DFT results

Compound & Symmetry & Case & Functional & Remark & Result & measured \\
\hline
ordered Hf0.5Zr0.5B2 & P6/mmm, hexagonal & - & HSE06 & - & computed band gap 0.0 eV & - \\
La3Cu2Zn4 & C2/m, monoclinic & shear strain of +3.6% between the [100] and [010] directions & r²SCAN & - & density of states within about 0.2 eV of the Fermi level 0.792 states/eV per atom; energy relative to the unstrained cell 1.540 meV/atom; shear stress 0.623 GPa & - \\
Y2ZnIn & Imm2, orthorhombic & - & r²SCAN & - & formation energy -0.4 eV per atom & - \\
Co3AgCu4 & P2/m, monoclinic & - & PET-OMat-S (machine-learned potential) & - & volume 12 Å³ per atom & - \\
Li3GaH6 & C2/m, monoclinic & - & MS1 & - & mean electron effective mass 0.49 electron masses & - \\
As & C2/m, monoclinic & - & r2SCAN+D3(BJ) & - & density 5.729 g/cm³; mean distance to the nearest neighbour 2.512 Å; lattice constant a 6.491 Å; lattice constant b 3.755 Å; lattice constant c 4.168 Å; β of the conventional cell 121.2 ° & As (metallic (trigonal), R-3m): density 5.75 g/cm³ \\
orthorhombic HgO & - & [100] axis strained uniaxially by +1.5% & PET-OMat-S+D3(BJ) (machine-learned potential) & - & energy relative to the unstrained cell 0.998 meV/atom; uniaxial stress, positive in tension 1.249 GPa & - \\
MgHfPd2 & Fm-3m, cubic & - & PBEsol & - & elastic constant C44 60.64 GPa; Poisson's ratio (Hill average) 0.360; longitudinal speed of sound in a polycrystal 4.421 km/s; transverse speed of sound in a polycrystal 2.067 km/s; elastic Debye temperature 271.4 K & - \\
Cd2SnGeP3As & Pc, monoclinic & - & r²SCAN & - & energy relative to the P1 order 49.31 meV/atom & - \\
NaClF & I4/mmm & -1.6% biaxial strain in the (110) plane & HSE06 & doubtful: the cell may not be fully relaxed & mean distance to the nearest neighbour 2.187 Å; shortest distance from Na to its first shell of neighbours 2.287 Å & - \\
FeCo6Ga3 & P21/m & +1.5% uniaxial strain along [100] & r²SCAN & - & density of states within about 0.4 eV of the Fermi level 0.488 states/eV per atom; spin polarisation near the Fermi level -30.44 %; largest spin moment on one atom 3.062 μB; energy relative to the unstrained cell 1.933 meV/atom; uniaxial stress, positive in tension 3.429 GPa & - \\
IrCu6 & R-3m, rhombohedral & [0001] axis strained uniaxially by -0.5% & r²SCAN & - & lattice constant a 4.084 Å; lattice constant c 17.43 Å; density 11.35 g/cm³; mean distance to the nearest neighbour 2.427 Å; shortest distance from Ir to its first shell of neighbours 2.507 Å; longest distance from Ir to its first shell of neighbours 2.857 Å & - \\
RuInS4 & P21/c & - & HSE06 & - & computed band gap 0.0 eV & - \\
Rh21NiPt2 & Immm, orthorhombic & - & PBEsol & - & net magnetic moment 0.0 μB per atom & - \\
Ba3Ga2O6 & R-3c, rhombohedral & - & PBEsol & - & hole mass (harmonic mean over directions) 2.921 m_e & - \\
Ti7As & I4/mmm, tetragonal & - & PET-MAD-S 1.6 (machine-learned potential) & - & lowest optical phonon at the zone centre (negative if imaginary) 122.5 cm⁻¹ & - \\
AuCu3-type PuAl3 & - & +3% (001) biaxial strain & PBEsol & - & volume 19 Å³ per atom & - \\
Ba2Ca2SbBiSe & I4mm, tetragonal & - & r²SCAN & - & volume 38 Å³ per atom & - \\
RbKMg2BiSb & Pmm2, orthorhombic & - & PBEsol & - & computed band gap 0.8 eV & - \\
Au4Cu3Hg & I4/mmm, tetragonal & same cell size and shape as Au4Cu3Zn & LDA & - & density of states within about 0.2 eV of the Fermi level 0.285 states/eV per atom & - \\
C2H10BN & P21/c, monoclinic & under 3 GPa pressure & B1WC & - & computed band gap 7.8 eV & - \\
CdAsP & I212121, orthorhombic & - & mBEEF & - & volume 24 Å³ per atom & - \\
YRu2P2 & P4/nmm, tetragonal & - & OFR2 & - & density of states within about 0.2 eV of the Fermi level 0.526 states/eV per atom & - \\
CrFe3 & P-6m2, hexagonal & - & BLYP & - & volume 11 Å³ per atom & - \\
RuO2 & C2/m, monoclinic & -0.5% (001) biaxial strain & PBEsol & - & density of states within about 0.2 eV of the Fermi level 0.534 states/eV per atom; energy relative to the unstrained cell 0.470 meV/atom; mean in-plane stress, positive in tension -1.121 GPa & - \\
Ni2InBi3 & Amm2, orthorhombic & - & SOGGA & - & computed band gap 0.0 eV & - \\
CsRb2CoO4 & I-4m2 & - & r²SCAN & - & hole mass (harmonic mean over directions) 2.149 m_e & - \\
Mg2HfBiO6 & R3 & +2.4% biaxial strain in the (0001) plane & r²SCAN & - & strain normal to the (0001) plane -1.853 % & - \\
CsK2F3 & P-3m1, trigonal & - & PBEsol & - & bulk modulus 30 GPa & - \\
BaCa2Zn2MgCd & R3m, rhombohedral & - & PBEsol & - & lowest optical phonon at the zone centre (negative if imaginary) 49.58 cm⁻¹ & - \\
ZnSn2Se3 & I4/mmm, tetragonal & same cell size and shape as CdSn2Se3 & PBEsol & - & density of states within about 0.2 eV of the Fermi level 0.135 states/eV per atom & - \\
wurtzite MgSe & P63mc & -2.25% uniaxial strain along [11-20], other dimensions held & TASK & - & hole mass (harmonic mean over directions) 0.763 m_e & - \\